Compound & Space group & measured & Theory & Remark & E$_{form}$ [eV atom⁻¹] \\
\hline
Au3 Ga1 Sr2 & Pmm2 & - & PET-OMAD-S (machine-learned potential) & - & -0.67 \\
Pt1 Rh2 Ru3 & P3m1 & - & vdW-DF-C09 & doubtful: it includes the strain energy of another functional's geometry & 0.04 \\
Ag2 Ga1 Y3 & P4/mmm & - & r²SCAN+D3(BJ) & - & -0.47 \\
WOF4 & I4 & WOF4 (C2/m): formation enthalpy = -1407 kJ/mol (298 K) & vdW-DF-cx & - & -2.83 \\
In4NAs2Sb & P3m1 & - & PET-MAD-S 1.6 (machine-learned potential) & - & -0.06 \\
Cu1 Ir1 Sn1 Zn1 & I-4m2 & - & PET-OMAD-S (machine-learned potential) & - & -0.11 \\
NaKTe & P-62m & - & MACE-MPA-0 (machine-learned potential) & - & -0.85 \\
Ir1 Pt5 & C2/m & - & LDA & - & 0.04 \\
RbMgScCl6 & P312 & - & r²SCAN & - & -2.35 \\
Cu2 Hf1 Na2 Te4 & C2/m & - & r²SCAN & - & -0.74 \\
Mg2 Pb3 S4 Se1 & R3m & - & LDA & - & -0.70 \\
Ga1 Si3 Sr2 & Pmm2 & - & mBEEF & - & -0.37 \\
B1 Cu3 Mg1 & Amm2 & - & GGA-PBEsol & - & 0.20 \\
Al2 Pt1 Rh1 & P4/mmm & - & optPBE-vdW & - & -1.00 \\
Cd3Zn2S4Se & R3m & - & MACE-MPA-0 (machine-learned potential) & - & -0.67 \\
Ru2 Sb1 Ta1 & P4/mmm & - & HSE & doubtful: it includes the strain energy of another functional's geometry & -0.24 \\
La6BiO12 & R-3 & - & GGA-PBEsol & - & -2.95 \\
O6 Ti1 Zr5 & P-6 & - & r²SCAN & - & -2.87 \\
Ac2 I1 N1 Se1 & C2/m & - & GGA-PBEsol & - & -1.74 \\
Al5P3AsSb & R3m & - & r²SCAN+rVV10 & - & -0.56 \\
chalcopyrite MgSiAs2 & I-42d & - & AM05 & - & -0.28 \\
Ti2GaSb3 & P-4m2 & - & OFR2 & - & -0.42 \\
Hg1 Pb2 Se5 Sn2 & Cm & - & GGA-PBEsol & - & -0.42 \\
Ge3Ga3Sb3SeS2 & P31m & - & r²SCAN+D3(BJ)-ATM & - & -0.29 \\